First-principles data

DFT (r2SCAN) gives hexagonal In$_3$Ni$_2$Zr$_3$ (P$\bar{6}$2m, no. 189) an electrons per atom (filled shells, In 5p) of 2.3 and a band centre from the Fermi level (filled shells, In 5p) of -2.92 eV.